DFT results

formula, symmetry, system, functional, calculated absorption onset relative to the band gap [eV], polarization-dependent absorption edge shift [eV], abs. coeff. (589 nm) [per μm], theoretical maximum solar cell efficiency for a film 500 nm thick [%], optical constant n at 589 nm, birefringence Δn at 589 nm
Sn2(BO3)Br, "P321, trigonal", "gap: HSE06, wavelength: 589, thickness: 500", "an independent-particle absorption spectrum (r2SCAN+rVV10, shifted to HSE06's gap)", 0.23, 0.02, 0.00, 1.2, 2.28, 0.116